First-principles data

At the rev-vdW-DF2 level, the reaction Mo(CH2CHCH2)Cp(CO)2* → Mo(CH2CHCH2)Cp(CO)* + CO* on Mo(110) precovered with 11.4 H per nm² (1.75 nm² cell) (remark: this method missed its lab check on clean surfaces' barriers; an adsorbed state may be short-lived; no saddle, as the path falls straight to the products) shows a barrier along the proposed path, relative to the adsorbed reactant of 0.21 eV.

At the optB88-vdW//rev-vdW-DF2 level, SiH2OH* → SiH2* + OH* on Ru(10-11) (remark: the same calculation in rev-vdW-DF2 missed its lab check; the barrier may be far too high, as the path may not begin at the reactant's lowest pose; no saddle, as the path falls straight to the products) shows a barrier along the proposed path, relative to the adsorbed reactant of 0.91 eV.